DFT results

Al2Nb3Ti3C4 (P-3m1, trigonal); WC; average DOS within approximately ±0.4 eV of the Fermi level: 0.323 states/eV per atom
ordered SnS1.4Se0.6 (Cm, monoclinic), isolated sheet, 1 ML; PBE+D3(BJ); cleaving energy: 0.34 J m-2
NiPdMn2(110) surface (P4/mmm, tetragonal), thickness t = 4.1 Å; PET-OMat-S (machine-learned potential); E_surf: 1.57 J m-2
Ta2C, (10-10) film, about 8 Å thick, with Nb for the outermost Ta; PBEsol; mean nearest-neighbour distance: 2.136 angstrom; out-of-plane distance between the outermost atoms: 6.695 angstrom; substituent–host nearest-neighbor distance in the film: 2.091 angstrom
HfTaB4 (Immm); PET-OMat-S (machine-learned potential); enthalpy of formation: -0.85 eV/atom
ordered LiMg0.5Zn0.25Cd0.25Ag2 (P2/m, monoclinic); LDA (remark: doubtful: it includes the strain energy of another functional's geometry); alloy formation enthalpy from the R-3m parent compounds Li2MgAg4Cd and Li2MgAg4Zn: -0.058 meV/atom
WMoN2 (P3m1), (11-20) surface, 5.8 Å film; PBE (remark: doubtful: it includes the strain energy of another functional's geometry); E_surf: 1.26 J m-2
FeCu2GeS4 (Fmm2, orthorhombic), In substituting for Fe, on 1 of 4 sublattice sites; PBE (remark: doubtful: the moment doesn't fit the electron count, so bands are partly filled on this k-mesh); net spin magnetic moment per cell: 3.399 μB; max. atomic spin moment m_s: 2.999 μB
CuPt-ordered In0.5Ga0.5P (R3m, rhombohedral); PBE (remark: doubtful: it includes the strain energy of another functional's geometry); enthalpy of formation: -0.29 eV/atom
WMo (Ama2); PBE; average DOS within approximately ±0.4 eV of the Fermi level: 0.532 states/eV per atom
CuAl2-type NiTa2(101) surface, thickness t = 3.8 Å; r2SCAN; average DOS within approximately ±0.2 eV of the Fermi level: 1.188 states/eV per atom
Al8Co4Hf (C2/m, monoclinic), neutral vacancy on the Co sublattice, 26-atom host supercell, chemical potentials taken from the elemental phases; SevenNet-0 (machine-learned potential); E_f: 1.53 eV
ordered Ba0.8Sr0.2(100) surface (I4/m, tetragonal), thickness t = 5.4 Å; PBE; average DOS within approximately ±0.2 eV of the Fermi level: 0.944 states/eV per atom
AlGa2In3N6 (Cm, monoclinic), Hg substituting for Ga (site 1 of 2), on 1 of 6 sublattice sites; PBEsol (remark: doubtful); energy of substitution: 4.28 eV
Sn3CaSe2S2 (P4/mmm, tetragonal); PBE; modulus of rigidity (Hill average): 28.99 GPa; modulus of elasticity (Hill average): 73.41 GPa
VHfSe4(001) surface (P21/c, monoclinic), thickness t = 8.9 Å; PBEsol; work function Φ: 5.12 eV
Fe3Ge(0001) surface (P63/mmc, hexagonal), thickness t = 6.1 Å; LDA; work function Φ: 5.14 eV
ordered RbO3I0.5Br0.5 (R3m, rhombohedral); WC; hole conductivity effective mass (directional harmonic mean): 0.929 m_e; max. Γ phonon freq. (computed cell): 728.0 cm⁻¹; alloy formation enthalpy from the R3m parent compounds RbO3Br and RbO3I: 16.26 meV/atom
tetragonal BaO2(001) surface, thickness t = 13.5 Å; PBEsol; calculated direct gap E_g,dir: 2.100 eV
Cu3Ni2(001) surface (C2/m, monoclinic), thickness t = 3.9 Å; PBEsol; average DOS within approximately ±0.2 eV of the Fermi level: 1.941 states/eV per atom
Rh2ZnO4 (Fd-3m, cubic); LDA; enthalpy of formation: -1.37 eV/atom
CsCl-type AlRu, Ge substituting for Al, on 1 of 16 sublattice sites; PET-OMAD-S (machine-learned potential); energy of substitution: 0.24 eV
Ge2SbGaTeSe4 (P3m1, trigonal); r2SCAN (remark: doubtful: it includes the strain energy of another functional's geometry); enthalpy of formation: -0.20 eV/atom
MnP-type ZrTe (Pnma); PBE (remark: doubtful: it includes the strain energy of another functional's geometry); enthalpy of formation: -0.89 eV/atom